DFT results

formula & symmetry & case & functional & result \\
\hline
BeCdSe$_2$ & Cm, monoclinic & -0.75% biaxial strain in the (010) plane & r²SCAN & calculated electronic band gap 2.12 eV \\
ordered Si$_{0.5}$Ge$_{0.5}$ & Amm2, orthorhombic & - & GFN1-xTB (tight binding) & lowest Γ-point phonon frequency excluding acoustic modes (imaginary reported as negative) 59.96 1/cm \\